First-principles data

* Sc$_3$AlO in Pm$\bar{3}$m, No. 221: LDA bulk modulus 117 GPa
* Ta$_2$Ag in Fmmm, No. 69: GGA-PBEsol volume 17.3 Å³/atom
* Sc2TaCo in Imm2: r²SCAN transverse speed of sound in a polycrystal 2.780 km/s, elastic Debye temperature 350.0 K
* Rb$_2$Ga$_2$As$_2$O in C2/m, No. 12: GGA-PBEsol extinction coefficient at 193 nm 1.983